Simulation summary

Sc2C (P-3m1), +1% biaxial strain in the (0001) plane, other dimensions held | PET-OMat-S (machine-learned potential) | total energy per atom referenced to zero strain: 2.523 meV per atom | direction-averaged in-plane stress σip (positive for tension): 2.204 GPa
Lu2Al2GaN5 (R-3m), -3.6% uniaxial strain along [1-100] | r²SCAN+D3(BJ)-ATM | orientationally averaged electronic relative permittivity εr,∞: 7.088 | directionally averaged long-wavelength refractive index: 2.662
CsRbAl2S4 (C2), -1% uniaxial strain along [010] | r²SCAN | lowest optical phonon frequency at Γ (imaginary shown as negative): 35.51 1/cm | orientationally averaged electronic relative permittivity εr,∞: 3.248 | directionally averaged long-wavelength refractive index: 1.802
Ti6O (No. 162), -2% biaxial strain in the (11-20) plane | PBEsol+DMFT | computed band gap Eg: 0.00 eV
beta-Co2As2O7 (C2/m), at 10 GPa | SevenNet-0 (machine-learned potential) | lowest optical phonon frequency at Γ (imaginary shown as negative): -113.7 1/cm
Sr3In2As4 (No. 12) | PET-OMAD-S (machine-learned potential) | heat of formation: -0.81 eV/atom
tetragonal YNbO4, -1.5% uniaxial strain along [001] | r²SCAN | average transverse strain: 0.276 %
HfNbRuN3 (No. 149) | LDA | electronic density of states near the Fermi level (within about 0.4 eV): 0.554 states/eV per atom
RuPtCuAl3 (No. 38) | r²SCAN | mean atomic volume: 13.9 Å³ per atom
Y3PdHg2 (P-3m1) | PET-OMAD-S (machine-learned potential) | heat of formation: -0.68 eV/atom
Cu2As (P4/nmm) | r²SCAN | heat of formation: 0.01 eV/atom
V3Zn6Al2Ga (C2/m) | HSE | mean atomic volume: 13.9 Å³ per atom
Ti4TaRu3Al2 (P4mm) | HSE (remark: doubtful: it includes the strain energy of another functional's geometry) | heat of formation: -0.60 eV/atom
Cu2HgPbS4 (No. 121) | LAK (remark: doubtful: it includes the strain energy of another functional's geometry) | heat of formation: -0.31 eV/atom
Sr2CuAg (No. 123) | GGA-PBEsol | elastic modulus C13: 22.78 GPa | elastic modulus C33: 56.56 GPa | elastic modulus C44: 18.62 GPa | isotropically averaged Drude plasma energy: 5.400 eV | bare in-plane plasma frequency ωp,ab: 5.345 eV | c-axis unscreened plasma energy: 5.509 eV
Rb2LiAlCl6 (No. 225) | GGA-PBEsol | static dielectric constant ε0: 11.1
Zn4Te3O (P-43m) | OFR2 | heat of formation: -0.55 eV/atom
RbKTl2Cu4Te4 (No. 12) | SevenNet-l3i5 (machine-learned potential) | arithmetic mean of the Voigt and Reuss shear moduli: 12.50 GPa | aggregate Young's modulus Y (VRH): 32.69 GPa | Poisson's ratio (Voigt–Reuss–Hill average): 0.308 | longitudinal wave velocity of the polycrystalline aggregate: 2.724 km s⁻¹ | transverse elastic wave velocity in the polycrystal: 1.436 km s⁻¹ | elastic Debye temperature θD: 154.4 K
CV2 (No. 164), +2.4% uniaxial strain along [11-20], other dimensions held | LDA | computed band gap Eg: 0.00 eV [measured: unstrained VC0.5 (alloy, orthorhombic, Pbcn): band gap 0 eV (a metal, no gap)]
Pb3SeO4I2 (No. 38) | SevenNet-0 (machine-learned potential) | arithmetic mean of the Voigt and Reuss shear moduli: 11.18 GPa | aggregate Young's modulus Y (VRH): 29.14 GPa | Poisson's ratio (Voigt–Reuss–Hill average): 0.304 | longitudinal wave velocity of the polycrystalline aggregate: 2.331 km s⁻¹ | transverse elastic wave velocity in the polycrystal: 1.238 km s⁻¹ | elastic Debye temperature θD: 144.4 K
Y2Pt2Sn (No. 71) | r²SCAN | mean atomic volume: 21.9 Å³ per atom
SrPb4Se5 (No. 71) | r²SCAN (remark: doubtful) | average electron effective mass: 0.35 m_0
InGa4As4Sb (No. 44) | PET-MAD-S 1.6 (machine-learned potential) | elastic Debye temperature θD: 287.3 K
LaNi2Ga2 (No. 139), on the lattice of LaAg2Ga2 | PET-OMat-S (machine-learned potential) (remark: without LO-TO splitting) | maximum zone-center phonon frequency (no LO-TO splitting): 185 1/cm